formula; symmetry; system; method; remark; surface energy [J/m²]
PdTeI; P42/mmc, No. 131; (001)-oriented surface, 8.4 Å film; HSE12; doubtful: it includes the strain energy of another functional's geometry; 0.2
SrCaO2; P4/mmm, No. 123; (110)-oriented surface, 12.4 Å film; r2SCAN+D3(BJ)-ATM; -; 0.7
Sc5GeTe5; C2/m; (100) surface, 18.1 Å film; SG4; doubtful: it includes the strain energy of another functional's geometry; 1.0
ZrTiSi4; Pmma, No. 51; (110)-oriented surface, 7.6 Å film; hybrid DFT (HSE06); doubtful: it includes the strain energy of another functional's geometry; 1.7
CaYSe2F; P4/nmm, No. 129; (100)-oriented surface, 4.0 Å film; BEEF-vdW; doubtful: it includes the strain energy of another functional's geometry; 0.5
Mg4PtSi2; R-3m, No. 166; (11-20)-oriented surface, 8.8 Å film; hybrid DFT (HSE06); doubtful: it includes the strain energy of another functional's geometry; 0.9
AuAgCuIn; P3m1; (11-20) surface, 7.5 Å film; SOGGA; doubtful: it includes the strain energy of another functional's geometry; 0.8
Pd8Al; I4/mmm, No. 139; (001)-oriented surface, 5.8 Å film; vdW-DF; doubtful: it includes the strain energy of another functional's geometry; 1.4
ScWN3; P21/m, No. 11; (010)-oriented surface, 3.5 Å film; optB88-vdW; doubtful: it includes the strain energy of another functional's geometry; 1.4
Ti2TaRu3; Cmmm; (010) surface, 13.0 Å film; WC; doubtful: it includes the strain energy of another functional's geometry; 2.6
Pd2Au3CuSn6; P-3m1, No. 164; (10-10)-oriented surface, 3.6 Å film; r2SCAN+SOC; doubtful: it includes the strain energy of another functional's geometry; 0.7
VGaO2; R-3m, No. 166; (11-20)-oriented surface, 6.9 Å film; r2SCAN+rVV10; -; 1.5
InAl3AsSb3; Cm, No. 8; (010)-oriented surface, 4.3 Å film; DFT (r2SCAN); -; 0.5
Au3Ag2In; Pmmn; (100) surface, 7.2 Å film; PET-MAD-S 1.6 (machine-learned potential); -; 0.7
SrMg5In2; Immm, No. 71; (010)-oriented surface, 8.7 Å film; DFT (r2SCAN); -; 0.6
AgPbSeF; P4/nmm, No. 129; (100)-oriented surface, 8.2 Å film; vdW-DF3-opt2; doubtful: it includes the strain energy of another functional's geometry; 0.5
CaMg3Zn; P21/m, No. 11; (010)-oriented surface, 8.5 Å film; MACE-MPA-0 (machine-learned potential); -; 0.7
CsCoF3; P63/mmc, No. 194; (11-20)-oriented surface, 6.2 Å film; hybrid DFT (HSE06); doubtful: the cells may be in different spin or electronic states, so their differences needn't come from the stated change; 0.2
La2NiGaSi2; Imm2; (100) surface, 8.3 Å film; HSE03; doubtful: it includes the strain energy of another functional's geometry; 1.3
CaPt3P; I4mm, No. 107; (100)-oriented surface, 6.0 Å film; DFT-PBEsol; -; 1.4
Co2PtNi3; Amm2, No. 38; (010)-oriented surface, 5.1 Å film; DFT (r2SCAN); doubtful: the cells may differ in a second way, such as a distortion that only some of them made, so their differences needn't come from the stated change; 2.2
BaZrP2; R-3m, No. 166; (11-20)-oriented surface, 9.8 Å film; DFT (r2SCAN); -; 0.9
NbPtGe; Pnma, No. 62; (001)-oriented surface, 7.5 Å film; DFT (r2SCAN); -; 1.9
Pb3Sn3S2Se4; P-3m1, No. 164; (10-10)-oriented surface, 3.6 Å film; HISS; doubtful: it includes the strain energy of another functional's geometry; 0.4